Formula & Space group & Case & experiment & Functional & Remark & Result \\
\hline
beta-ZrSi(100) surface & Cmcm, no. 63 & 5.6 Å thick layer & - & AM05 & - & work function φ 3.42 eV \\
tetragonal Ti$_{2}$TaMo$_{3}$ & P4mm, no. 99 & - & - & BEEF-vdW & - & computed band-gap energy 0.00 eV \\
hexagonal Nb$_{2}$Mn$_{3}$Pd & P6$_{3}$/mmc, no. 194 & Ag$_\text{Pd}$ defect, 1 of 6 replaced & - & DFT (r2SCAN) & - & cell length a 4.773 Å; unit cell dimension c 8.332 Å; average bond length at the dopant site (12 nearest neighbors) 2.703 Å; relative change in mean atomic volume 0.381 % \\
Sc3AuO6 & P-1 & - & - & r2SCAN+D3(BJ) & - & directional harmonic mean hole mass ⟨1/m$_{h}$*⟩⁻¹ 1.737 m_0 \\
triclinic La$_{3}$Pt$_{3}$Ge & P$\bar{1}$, no. 2 & Zn$_\text{Ge}$ defect, 1 of 4 replaced & - & DFT (r2SCAN) & - & substitution energy 0.39 eV \\
1T-VS$_{2}$ & - & Cl$_\text{S}$ defect, 1 of 18 replaced & - & r2SCAN+D3(BJ) & doubtful: it includes the strain energy of another functional's geometry & substitution energy -0.86 eV \\
wolframite-type MgWO4 & P2/c & Y substituting for W, 1 in 8 & - & r2SCAN+rVV10 & doubtful: it includes the strain energy of another functional's geometry & substitution energy 4.36 eV \\
monoclinic Sn$_{3}$Ge$_{7}$Si$_{2}$ & C2, no. 5 & - & - & TM & - & density of states within about 0.4 eV of the Fermi energy 0.075 states/eV per atom \\
Sc5Ru4In & P4/mmm & - & - & DFT-PBEsol & without LO-TO splitting & ω$_{max}$(Γ) 316 cm-1 \\
monoclinic BaTiO$_{3}$(110) surface & C2/c, no. 15 & 15.1 Å thick layer & - & DFT-PBEsol & - & E$_{surf}$ 0.45 J/m^2 \\
hexagonal La$_{2}$O$_{3}$ & - & Br$_\text{O}$ defect (4-fold site), 1 of 27 replaced & - & r2SCAN+D3(BJ)-ATM & doubtful & total spin magnetic moment of the cell 0.500 μB; largest on-site spin moment 0.013 μB \\
orthorhombic ordered Mg$_{0.4}$Zn$_{0.6}$S$_{0.8}$Se$_{0.2}$ & Imm2, no. 44 & - & - & DFT-PBEsol & without LO-TO splitting & ω$_{max}$(Γ) 403 cm-1 \\
tetragonal ZrNbCu$_{2}$Si$_{4}$ & P4mm, no. 99 & Cu$_\text{Si}^{0}$ defect (next to 4 Cu and 4 Zr), 32-atom supercell & - & DFT (r2SCAN) & - & mean radial displacement of the defect's first coordination shell (positive outward) 0.018 Å; largest displacement of a host atom 0.052 Å \\
orthorhombic Mg$_{11}$MnB$_{4}$N$_{12}$ & Amm2, no. 38 & long dopant–dopant distance & - & DFT-PBEsol & - & total spin magnetic moment of the cell 10 μB; largest on-site spin moment 3.667 μB \\
Co3Ga2Al2 & R-3m & (0001) surface, 6.4 Å film & - & HISS & doubtful: it includes the strain energy of another functional's geometry & E$_{surf}$ 1.64 J/m^2 \\
rhombohedral La$_{4}$Zn$_{3}$Ga & R$\bar{3}$m, no. 166 & - & - & r2SCAN+SOC & - & density of states within about 0.2 eV of the Fermi energy 1.054 states/eV per atom \\
tetragonal Np$_{2}$Pt$_{2}$In(100) surface & P4/mbm, no. 127 & 7.6 Å thick layer & - & DFT (LDA) & not the ground state & net magnetization 1.59 Bohr magnetons per atom \\
ScZr$_{2}$Fe & - & (001) slab, ~8 Å thick, indexed on the ordered crystal's axes, outermost Fe replaced by Ru & - & DFT (r2SCAN) & - & density of states within about 0.2 eV of the Fermi energy 1.243 states/eV per atom \\
Ti4Ni2P3 & Amm2 & - & - & DFT-PBEsol & without LO-TO splitting & ω$_{max}$(Γ) 441 cm-1 \\
VAl$_{5}$ & - & (10$\bar{1}$0) slab, approximately 13 Å in thickness, {11-20}-oriented in the parent hexagonal frame, gallium in place of the outermost aluminum & - & DFT-PBEsol & - & mean NN distance 2.685 Å; geometric thickness (center to center of the outermost atoms) 11.29 Å; minimum distance d$_{min}$ from a substitution site to any atom in the rest of the slab 2.705 Å \\
monoclinic Hg$_{2}$Mg$_{3}$ZnSSe$_{5}$ & Cm, no. 8 & - & - & PET-OMAD-S (machine-learned potential) & - & formation energy -0.78 eV atom⁻¹ \\
chalcopyrite-type ZnSiP$_{2}$ & - & Fe$_\text{Si}$ defect, 1 of 8 replaced & - & MACE-MPA-0 (machine-learned potential) & - & substitution energy 1.38 eV \\
tetragonal Fr$_{2}$MoOCl$_{5}$ & I4mm, no. 107 & - & - & DFT (r2SCAN) & - & largest on-site spin moment 0.480 μB \\
rhombohedral ordered InP$_{0.25}$As$_{0.75}$ & R$\bar{3}$m, no. 166 & - & - & DFT (r2SCAN) & - & formation energy -0.14 eV atom⁻¹ \\
triclinic Ba$_{2}$AgCu & P$\bar{1}$, no. 2 & - & - & hybrid DFT (HSE06) & - & density of states within about 0.4 eV of the Fermi energy 0.614 states/eV per atom \\
tetragonal Mo$_{4}$Cr$_{5}$ & I4/mmm, no. 139 & - & - & SevenNet-0 (machine-learned potential) & - & elastic stiffness coefficient c$_{44}$ 14.58 GPa; ν$_{VRH}$ 0.448; polycrystalline longitudinal sound velocity 5.585 km s⁻¹; S-wave velocity of the polycrystalline material 1.718 km s⁻¹; θ$_{D}$ from elastic constants 243.7 K \\
chalcopyrite MgSiN2 & I-42d & - & MgSiN2 (Pna21): density 3.12 g/cm³ (X-ray density, X-ray powder diffraction) & hybrid DFT (HSE06) & - & cell length a 6.490 Å; unit cell dimension b 6.490 Å; unit cell dimension c 7.985 Å; mass per unit volume 3.176 g/cc; mean NN distance 1.832 Å; average distance between Mg and its 4 nearest neighbours 2.092 Å \\
6H-ZnS & - & - & band gap 3.84 eV (6H) & hybrid DFT (HSE06) & - & computed widest band gap in the vicinity of the Fermi level 3.315 eV; computed energy of the lowest unoccupied state relative to the highest occupied state 3.315 eV \\
LaScAl2 & Fm-3m & neutral La vacancy, 32-atom cell & - & BLYP & - & density of states within about 0.4 eV of the Fermi energy 0.697 states/eV per atom \\
orthorhombic Sc$_{5}$HfZn$_{6}$(010) surface & Cmmm, no. 65 & 7.0 Å thick layer & - & WC & - & density of states within about 0.2 eV of the Fermi energy 1.105 states/eV per atom \\
tetragonal Y$_{3}$ScAg$_{2}$(110) surface & P4/mmm, no. 123 & 10.1 Å thick layer & - & DFT (r2SCAN) & - & computed band-gap energy 0.00 eV \\
YAlC & Cmcm & (110) surface, 9.7 Å film & - & DFT (r2SCAN) & - & computed band-gap energy 0.00 eV \\